DFT results

3C-carborundum, Mn incorporated on the Si sublattice (MnSi), 3C polytype, charge -1, spin 2, about Cs symmetry, nucleus: C with 3 Si at 1.82 to 1.86 Å and 1 Mn at 2.01 Å, 2.01 Å from the atom with the most spin, mean of 2 alike by PBEsol on HSE06 geometries → isotropic HFCC for ¹³C -7.33 MHz, b(¹³C) (where A∥ = a + 2b) -0.90 MHz, site spin magnetisation (Voronoi-cell integration) 0.022 electrons